Within binary-encounter-Bethe (BEB) theory on Hartree-Fock orbitals with an ωB97M-V threshold, gaseous HfCl4(OH2) (name: aquatetrachlorohafnium) (remark: not checked against measurements; Hartree-Fock's electronic state may differ from DFT's) is found to have a total electron-impact ionization cross section at 12 eV of 0.165 Å², a total electron-impact ionization cross section at 15 eV of 1.91 Å², a total electron-impact ionization cross section at 20 eV of 6.33 Å², a total electron-impact ionization cross section at 30 eV of 12.1 Å², a total electron-impact ionization cross section at 50 eV of 16.8 Å² and a total electron-impact ionization cross section at 70 eV of 17.8 Å².
Within binary-encounter-Bethe (BEB) theory on Hartree-Fock orbitals with an ωB97M-V threshold, gaseous SiF(OSiH3) (name: fluoro(siloxo)silicon) (remark: not checked against measurements) is found to have a total electron-impact ionization cross section at 12 eV of 0.252 Å², a total electron-impact ionization cross section at 15 eV of 1.01 Å², a total electron-impact ionization cross section at 20 eV of 2.73 Å², a total electron-impact ionization cross section at 30 eV of 5.62 Å², a total electron-impact ionization cross section at 50 eV of 7.99 Å² and a total electron-impact ionization cross section at 70 eV of 8.59 Å².
gaseous VOF2 (name: difluorooxovanadium) was studied in binary-encounter-Bethe (BEB) theory on Hartree-Fock orbitals with an ωB97M-V threshold (remark: not checked against measurements; its ionization threshold is unsure; Hartree-Fock's electronic state may differ from DFT's), where its total electron-impact ionization cross section at 12 eV equals 0.0240 Å², its total electron-impact ionization cross section at 15 eV equals 0.0962 Å², its total electron-impact ionization cross section at 20 eV equals 0.734 Å², its total electron-impact ionization cross section at 30 eV equals 2.52 Å², its total electron-impact ionization cross section at 50 eV equals 4.46 Å² and its total electron-impact ionization cross section at 70 eV equals 5.33 Å².
Within binary-encounter-Bethe (BEB) theory on Hartree-Fock orbitals with an ωB97M-V threshold, gaseous Si(OMe)3(OiPr) (name: isopropoxytrimethoxysilane) (remark: not checked against measurements) is found to have a total electron-impact ionization cross section at 12 eV of 0.167 Å², a total electron-impact ionization cross section at 15 eV of 1.53 Å², a total electron-impact ionization cross section at 20 eV of 5.96 Å², a total electron-impact ionization cross section at 30 eV of 13.8 Å², a total electron-impact ionization cross section at 50 eV of 21.3 Å² and a total electron-impact ionization cross section at 70 eV of 23.5 Å².
Within binary-encounter-Bethe (BEB) theory on Hartree-Fock orbitals with an ωB97M-V threshold, gaseous SiBr(OMe)3 (name: bromotrimethoxysilane) (remark: not checked against measurements) is found to have a total electron-impact ionization cross section at 12 eV of 0.432 Å², a total electron-impact ionization cross section at 15 eV of 1.99 Å², a total electron-impact ionization cross section at 20 eV of 5.57 Å², a total electron-impact ionization cross section at 30 eV of 11.5 Å², a total electron-impact ionization cross section at 50 eV of 16.9 Å² and a total electron-impact ionization cross section at 70 eV of 18.3 Å².
gaseous ZnMeF (name: fluoro(methyl)zinc) was studied in binary-encounter-Bethe (BEB) theory on Hartree-Fock orbitals with an ωB97M-V threshold (remark: not checked against measurements), where its total electron-impact ionization cross section at 12 eV equals 0.0559 Å², its total electron-impact ionization cross section at 15 eV equals 0.365 Å², its total electron-impact ionization cross section at 20 eV equals 1.56 Å², its total electron-impact ionization cross section at 30 eV equals 3.50 Å², its total electron-impact ionization cross section at 50 eV equals 5.45 Å² and its total electron-impact ionization cross section at 70 eV equals 6.14 Å².
Within binary-encounter-Bethe (BEB) theory on Hartree-Fock orbitals with an ωB97M-V threshold, gaseous RhHF2 (name: difluorohydridorhodium) (remark: not checked against measurements; Hartree-Fock's electronic state may differ from DFT's) is found to have a total electron-impact ionization cross section at 12 eV of 0.0294 Å², a total electron-impact ionization cross section at 15 eV of 0.180 Å², a total electron-impact ionization cross section at 20 eV of 1.13 Å², a total electron-impact ionization cross section at 30 eV of 3.22 Å², a total electron-impact ionization cross section at 50 eV of 5.31 Å² and a total electron-impact ionization cross section at 70 eV of 6.14 Å².
Within binary-encounter-Bethe (BEB) theory on Hartree-Fock orbitals with an ωB97M-V threshold, gaseous WO2(OEt)2 (name: diethoxodioxotungsten) (remark: not checked against measurements; Hartree-Fock's electronic state may differ from DFT's) is found to have a total electron-impact ionization cross section at 12 eV of 0.121 Å², a total electron-impact ionization cross section at 15 eV of 0.975 Å², a total electron-impact ionization cross section at 20 eV of 4.51 Å², a total electron-impact ionization cross section at 30 eV of 10.7 Å², a total electron-impact ionization cross section at 50 eV of 16.7 Å² and a total electron-impact ionization cross section at 70 eV of 18.6 Å².
Within binary-encounter-Bethe (BEB) theory on Hartree-Fock orbitals with an ωB97M-V threshold, gaseous ZnHMe (name: hydrido(methyl)zinc) (remark: not checked against measurements) is found to have a total electron-impact ionization cross section at 12 eV of 0.294 Å², a total electron-impact ionization cross section at 15 eV of 1.03 Å², a total electron-impact ionization cross section at 20 eV of 2.49 Å², a total electron-impact ionization cross section at 30 eV of 4.48 Å², a total electron-impact ionization cross section at 50 eV of 6.07 Å² and a total electron-impact ionization cross section at 70 eV of 6.41 Å².
Within binary-encounter-Bethe (BEB) theory on Hartree-Fock orbitals with an ωB97M-V threshold, gaseous GeMe3(CF3) (name: trimethyl(trifluoromethyl)germane) (remark: not checked against measurements) is found to have a total electron-impact ionization cross section at 12 eV of 0.297 Å², a total electron-impact ionization cross section at 15 eV of 1.19 Å², a total electron-impact ionization cross section at 20 eV of 4.04 Å², a total electron-impact ionization cross section at 30 eV of 9.15 Å², a total electron-impact ionization cross section at 50 eV of 14.0 Å² and a total electron-impact ionization cross section at 70 eV of 15.4 Å².
gaseous TaCl4(OEt) (name: tetrachloro(ethoxo)tantalum) was studied in binary-encounter-Bethe (BEB) theory on Hartree-Fock orbitals with an ωB97M-V threshold (remark: not checked against measurements; Hartree-Fock's electronic state may differ from DFT's), where its total electron-impact ionization cross section at 12 eV equals 0.137 Å², its total electron-impact ionization cross section at 15 eV equals 1.79 Å², its total electron-impact ionization cross section at 20 eV equals 6.83 Å², its total electron-impact ionization cross section at 30 eV equals 14.0 Å², its total electron-impact ionization cross section at 50 eV equals 20.2 Å² and its total electron-impact ionization cross section at 70 eV equals 21.6 Å².
Within binary-encounter-Bethe (BEB) theory on Hartree-Fock orbitals with an ωB97M-V threshold, gaseous SnH2(OH)2 (name: dihydridodihydroxotin) (remark: not checked against measurements) is found to have a total electron-impact ionization cross section at 12 eV of 0.100 Å², a total electron-impact ionization cross section at 15 eV of 0.723 Å², a total electron-impact ionization cross section at 20 eV of 2.34 Å², a total electron-impact ionization cross section at 30 eV of 4.88 Å², a total electron-impact ionization cross section at 50 eV of 7.02 Å² and a total electron-impact ionization cross section at 70 eV of 7.60 Å².